First-principles data

monoclinic HfO2(001) on amorphous SiO2, O vacancy with 2 La in place of 2 Hf beside it (charge -1; spin moment 1 μB; 0.9 Å into the monoclinic HfO2 from the interface; nearest its centre are La at 1.8 Å, La at 1.9 Å and O at 2.3 Å) in a stack by PBEsol on HSE06 geometries (remark: atoms' shifts narrowly missed their lab check; one small model of the interface; includes a wider rearrangement of the stack) -> initial-state O 1s binding-energy shift caused by the defect (one atom 2.3 Å from the defect's centre) -0.26 eV, initial-state O 1s binding-energy shift caused by the defect (one atom 2.6 Å from the defect's centre) -1.27 eV, initial-state O 1s binding-energy shift caused by the defect (one atom 2.8 Å from the defect's centre) -0.65 eV, initial-state O 1s binding-energy shift caused by the defect (one atom 2.9 Å from the defect's centre, the 3rd highest in value of 3 sorts there) -0.65 eV, initial-state O 1s binding-energy shift caused by the defect (one atom 2.9 Å from the defect's centre, the 2nd highest in value of 3 sorts there) -0.08 eV, initial-state O 1s binding-energy shift caused by the defect (one atom 2.9 Å from the defect's centre, the highest in value of 3 sorts there) 0.00 eV